Calculated properties

Within r²SCAN, LaInS3 (lanthanum indium sulfide) (P21/m) is found to have an In NQCC (absolute value) of 181 MHz and a highest nuclear quadrupole resonance frequency of indium of 30.1 MHz.